Within r2SCAN, Au2InGa2 (P63/mmc) is found to have an absorption of a small sphere in water (400 to 700 nm) of 9.1 μm²/μm³ and an absorption of a small sphere in water (700 to 1350 nm) of 3.9 μm²/μm³. IrGeAs (P21/c) was studied in r2SCAN, where its nearest neighbours (Ir–Ge) equals 2.46 Å and its nearest neighbours (Ge–As) equals 2.49 Å. PtAlTe4 (C2/m) was studied in r²SCAN+rVV10, where its resistivity times mean free path along worst axis equals 37.2 ×10⁻¹⁶ Ω m². Within r²SCAN+rVV10, Sr2GeSe2S2 (P21/m) is found to have an energy above hull of 0.0 meV/atom, a cohesive energy of 4.38 eV/atom and a density of 4.26 g/cm³. Within r2SCAN, CdAlRhO4 (P4122) is found to have a formation energy of -1.90 eV per atom. Ca3SbBr3 (Pm-3m) was studied in r²SCAN+rVV10, where its electron density of states mass equals 1.3 m_e, its effective density of conduction states at 300 K equals 3.6e+19 per cm³, its distance to the next conduction band equals 0.00 eV, its hole mass equals 0.50 m_e, its hole density of states mass equals 0.97 m_e and its effective density of valence states at 300 K equals 2.4e+19 per cm³. Within r²SCAN+rVV10, Cs2TiSb2 (Ibam) is found to have an electrons per atom (filled shells, Cs 5p) of 6.0, a band centre from the valence band top (filled shells, Cs 5p) of -9.72 eV, an electrons per atom (filled shells, Ti 3d) of 2.7, a band centre from the valence band top (filled shells, Ti 3d) of -1.62 eV, an electrons per atom (filled shells, Sb 5s) of 1.7 and a band centre from the valence band top (filled shells, Sb 5s) of -8.57 eV. Within HSE06, KSrNpBr6 (P-31c) is found to have a calculated least direct gap of 3.80 eV.